1. titanium cadmium carbide Ti3CdC [No. 221]: GGA-PBE Poisson's ratio (Hill average) 0.222, longitudinal speed of sound in a polycrystal 6.906 km/s, transverse speed of sound in a polycrystal 4.130 km/s, elastic Debye temperature 548.9 K